{"compound": "Mg₄HgTe₅", "space_group": "#44", "method": "DFT-LDA", "remark": "doubtful: the cell isn't fully relaxed", "elastic Debye temperature θD [K]": 174.1}
{"compound": "YSc₂InN₄", "space_group": "#119", "method": "DFT (PBEsol)", "elastic Debye temperature θD [K]": 659.9}
{"compound": "IrCuAl₂", "space_group": "#123", "method": "DFT (PBE)", "elastic Debye temperature θD [K]": 387.7}
{"compound": "K₂TaSbO₆", "space_group": "#225", "method": "AM05", "elastic Debye temperature θD [K]": 624.7}